Task: estimate the RPBE//rev-vdW-DF2 result for the reaction Ru(cymene)(tmm)* → Ru(cyclo[C(CH(CH3)2)CHCHC(CH2)CHCH])(tmm)* + H* on Ru(0001) precovered with 5.0 O per nm² (1.59 nm² cell, cymene: p-cymene, tmm: trimethylenemethane).
Answer: change in transition-state energy from the clean surface, with both energies relative to the gas 0.54 eV